First-principles data

[HSEsol] barium vanadium oxide (Ba2V3O9) (space group No. 4): calculated band gap Eg = 2.7 eV
[r2SCAN+SOC] ruthenium boride (Ru2B) (space group No. 58): average volume per atom = 12 Å³ per atom
[GGA-PBEsol] intermetallic CuSn2 (space group No. 140), with the lattice vectors of AgSn2: average DOS within approximately ±0.2 eV of the Fermi level = 0.438 states/eV per atom
[rVV10] Pt3S4Se2SnTe2 (space group No. 1): average volume per atom = 23 Å³ per atom
[DFT-LDA] Y4PNS2 (space group P2/m): average DOS within approximately ±0.2 eV of the Fermi level = 0.307 states/eV per atom
[PET-MAD-S 1.6 (machine-learned potential)] As4B2GaIn (space group No. 38), with the lattice vectors of InGaB2P4 (remark: without LO-TO splitting): highest-frequency Γ mode without LO–TO splitting = 675 cm⁻¹
[r²SCAN] Sr4Br3Cl5 (space group Pm) (remark: doubtful): hole eff. mass (directional harmonic avg.) = 1.880 m₀
[GGA-PBEsol] BeHg6S2Se5 (space group No. 160): elastic constant C44 = 14.52 GPa, Poisson's ratio νH in the Hill approximation = 0.377, longitudinal sound speed in the polycrystalline material = 3.146 km s⁻¹, transverse sound velocity vt of the polycrystalline aggregate = 1.400 km s⁻¹, Debye characteristic temperature from elastic data = 158.7 K
[PBEsol+SOC] intermetallic FeCd2Ag (space group No. 123), +1% equibiaxial strain in (001): magnetic moment per atom = 0.6 μB/atom
[GGA-PBEsol] yttrium scandium indium nitride (YScIn2N4) (space group No. 160), -3% axial strain in the [0001] direction: calculated lowest direct band-gap energy E_dir = 1.553 eV
[r²SCAN] Mg4STe3 (space group No. 8), -2% equibiaxial strain in (001): average volume per atom = 30 Å³ per atom
[vdW-DF2] Mn6SSe4Te (space group No. 8): calculated band gap Eg = 0.0 eV
[GW (G0W0 from HSE06)] Rb2TiBr6 (space group I4/m): calculated lowest direct band-gap energy E_dir = 3.834 eV
[HISS] intermetallic HfTi2V6Mn3 (space group No. 71), -2.4% equibiaxial strain in (001): average volume per atom = 13 Å³ per atom
[GGA-PBEsol] intermetallic WRh2Al (space group No. 123): elastic constant C44 = 178.4 GPa, ħω_p (directional average) = 5.274 eV, basal-plane Drude plasma energy ħω_p = 5.306 eV, bare c-axis plasma frequency ωp,c = 5.210 eV, orientationally averaged ρλ figure of merit = 13.83 10⁻¹⁶ Ω m², product of resistivity and electron mean free path in the ab plane = 13.43 10⁻¹⁶ Ω m²
[r²SCAN] Cu2Ga2Se3Te (space group No. 5), [100]–[010] shear strain: +1.2%: calculated lowest direct band-gap energy E_dir = 0.561 eV